Within r2SCAN+rVV10, triclinic C13H9ClN4OS (P-1) is found to have an occupation n_2p per N atom of 3.4, a centroid of the occupied N 2p PDOS (E_VBM = 0) of -3.64 eV, an occupation n_3p per S atom of 3.8, a centroid of the occupied S 3p PDOS (E_VBM = 0) of -3.00 eV, an occupation n_3p per Cl atom of 5.1 and a centroid of the occupied Cl 3p PDOS (E_VBM = 0) of -3.07 eV.
Within r2SCAN+rVV10, tetragonal Cu2AgSbTe4 (I-42m) is found to have an occupation n_5p per Sb atom of 2.9, an occupation n_5s per Te atom of 1.8, an occupied Te 5s band centre relative to E_F of -11.75 eV, an occupation n_5p per Te atom of 4.5 and an occupied Te 5p band centre relative to E_F of -3.30 eV.
Within DFT-r2SCAN, Rb2TlTaO4 (I-4) is found to have an occupation n_4p per Rb atom of 6.0, a centroid of the occupied Rb 4p PDOS (E_VBM = 0) of -9.99 eV, an occupation n_6s per Tl atom of 1.8, a centroid of the occupied Tl 6s PDOS (E_VBM = 0) of -3.34 eV, an occupation n_6p per Tl atom of 0.6 and a centroid of the occupied Tl 6p PDOS (E_VBM = 0) of -2.48 eV.
C11H11BrN2O2 (P21) was studied in r2SCAN+rVV10, where its occupation n_2p per N atom equals 2.6, its centroid of the occupied N 2p PDOS (E_VBM = 0) equals -7.14 eV, its occupation n_4p per Br atom equals 5.1 and its centroid of the occupied Br 4p PDOS (E_VBM = 0) equals -2.64 eV.
trigonal Nb6TiCs2O18 (P-3m1) was studied in DFT-r2SCAN, where its occupation n_2p per O atom equals 4.9 and its centroid of the occupied O 2p PDOS (E_VBM = 0) equals -2.12 eV.
monoclinic LiRb2BP2 (C2/m) was studied in r2SCAN+rVV10, where its occupation n_4p per Rb atom equals 6.0, its centroid of the occupied Rb 4p PDOS (E_VBM = 0) equals -11.50 eV, its occupation n_2p per B atom equals 2.5, its occupation n_3p per P atom equals 4.2 and its centroid of the occupied P 3p PDOS (E_VBM = 0) equals -1.90 eV.
Tutton salt Rb2Mn(SeO4)2·6H2O was studied in r2SCAN+U, where its occupation n_4p per Rb atom equals 6.0, its centroid of the occupied Rb 4p PDOS (E_VBM = 0) equals -9.73 eV, its occupation n_3d per Mn atom equals 5.2, its centroid of the occupied Mn 3d PDOS (E_VBM = 0) equals -1.92 eV, its occupation n_1s per H atom equals 0.4 and its centroid of the occupied H 1s PDOS (E_VBM = 0) equals -8.16 eV.
Within r2SCAN+rVV10, Ba4SiI3 (P2/c) is found to have an occupation n_5p per Ba atom of 6.0, an occupied Ba 5p band centre relative to E_F of -14.73 eV, an occupation n_3p per Si atom of 4.4, an occupied Si 3p band centre relative to E_F of -1.11 eV, an occupation n_5p per I atom of 5.7 and an occupied I 5p band centre relative to E_F of -5.45 eV.